Rb2IrO2F4 (space group C2/m)
functional: r²SCAN0
theoretical HOMO-LUMO gap: 2.711 eV
highest spin moment of any atom: 0.380 Bohr magnetons

Sr3NiIrO6 (space group R-3c), neutral Ir interstitial, 44-atom cell
functional: AK13
theoretical HOMO-LUMO gap: 0.000 eV

trigonal As1 Ga2 In1 N2 (space group P3m1, No. 156), neutral N monovacancy (next to 4 Ga), 48-atom cell
functional: LDA
theoretical HOMO-LUMO gap: 0.000 eV

chalcopyrite AgAlSe$_2$ (space group I$\bar{4}$2d, No. 122), substitutional Ga on the Ag site, 1 in 8
functional: LDA
theoretical HOMO-LUMO gap: 0.032 eV

monoclinic Ba1 O2 Rb2 (space group C2/m, No. 12), substitutional N on the O site, 1 in 14
functional: r²SCAN
theoretical HOMO-LUMO gap: 0.000 eV

trigonal As1 In6 N5 (space group P3m1, No. 156), neutral In monovacancy (site 2 of 6), 36-atom cell
functional: GGA-PBEsol
theoretical HOMO-LUMO gap: 0.000 eV

monoclinic As2 Ga4 In1 Sb3 (space group Cm, No. 8), substitutional Se on the Sb site (next to 4 Ga), 1 in 9
functional: GGA-PBEsol
theoretical HOMO-LUMO gap: 0.000 eV

orthorhombic Ba5 Pd2 Sn1 (space group Fmmm, No. 69), neutral H interstitial, 32-atom cell
functional: r²SCAN
remark: doubtful: the moment doesn't fit the electron count, so bands are partly filled on this k-mesh
theoretical HOMO-LUMO gap: 0.000 eV

trigonal As1 Pd1 Y1 (space group P31m, No. 157), substitutional Al on the As site (next to 3 Pd and 6 Y), 1 in 9
functional: r²SCAN
theoretical HOMO-LUMO gap: 0.000 eV

corundum-type In$_2$O$_3$, substitutional Ir on the In site, 1 in 12
functional: TASK
theoretical HOMO-LUMO gap: 0.516 eV

In3Se2S (space group P3m1), neutral Se-on-S antisite (site 2 of 2), 36-atom cell
functional: rVV10
theoretical HOMO-LUMO gap: 0.093 eV

HfCoP (space group Pnma), neutral Hf-on-Co antisite, 24-atom cell
functional: GGA-PBEsol
theoretical HOMO-LUMO gap: 0.000 eV